Calculated properties

When Pt$_2$BaAs (#122) is calculated with DFT-HSE06, the atomic volume is 27.7 Å3/atom.